Q: What does EAM (force field) give for tetragonal intermetallic PtTi₄Al₅ (P4/m, No. 83) (-1.2% uniaxial strain along [001]) (remark: doubtful: it relaxed to a cell whose proportions differ from the given one's by over 8%)?
A: The elastic strain energy is 0.733 meV per atom and the σ_uniaxial (tensile > 0) is -1.141 GPa.

Q: What does r2SCAN+rVV10 give for rhombohedral intermetallic Ca₂Ag₃Ga (R3̄m, No. 166)?
A: The DOS within ~0.2 eV of E_F is 0.531 states/eV per atom.